First-principles data

compound & space group & theory & θ$_{D}$ from elastic constants [K] \\
\hline
In4Ga3P6As & Cm & PET-OMat-S (machine-learned potential) & 322.2 \\